Computed values

Formula	Space group	Method	Magnetization M [μB per atom]
monoclinic As16 Mg16 P16 Sn15 Ti1	C2	HSEsol	0.0